Calculations on In4Ga4P5As3 in Cm ([010] axis strained uniaxially by +0.8%) with PBE yield a lattice constant a of 14.26 Å, a lattice constant b of 8.278 Å, a lattice constant c of 7.126 Å, a density of 4.690 g/cm³, a mean distance to the nearest neighbour of 2.473 Å and a shortest distance from As to its first shell of neighbours of 2.486 Å. Calculations on W5Nb in Cmmm with PW91 yield a density of states within about 0.2 eV of the Fermi level of 0.435 states/eV per atom. Calculations on MgPt in P213 with PET-OMat-S (machine-learned potential) yield a volume of 16.5 Å³/atom. With PBEsol, we obtain for Ti4Pt3NiGe4 in R3m a mean electron mass of 2.10 m_e. With rSCAN, we obtain for CoCuAl2 in P-6m2 (remark: doubtful) a mean Fermi velocity of 5.344 10⁵ m/s. Calculations on IrCo3Si4 in R3 ([0001] axis strained uniaxially by +1%) with SevenNet-0 (machine-learned potential) yield an energy relative to the unstrained cell of 0.735 meV/atom and a uniaxial stress, positive in tension of 1.986 GPa. Calculations on rock-salt zirconium(III) nitride (+1.6% (001) biaxial strain) with PET-OMAD-S (machine-learned potential) (remark: without LO-TO splitting) yield a top optical phonon of 504 cm-1. With PBE, we obtain for tungsten diarsenide in C2/m a shortest distance from As to its first shell of neighbours of 2.471 Å and a longest distance from As to its first shell of neighbours of 2.987 Å. With PBE+U, we obtain for HgFeV3O10 in C2/m a volume of 14.1 Å³/atom. Calculations on Hg4ZnSe5 in R3m (-2% uniaxial strain along [0001]) with PBEsol yield a volume of 27.5 Å³/atom. Calculations on GaBP2 in P-4m2 (with the lattice vectors of InBP2) with SevenNet-0 (machine-learned potential) yield a lowest optical phonon at the zone centre (negative if imaginary) of 155.4 cm⁻¹. Calculations on ScGaN2 in P3m1 (ε_biax = +4.5% in the (11-20) plane, all other strains zero) with PBEsol yield a static permittivity of 14.8.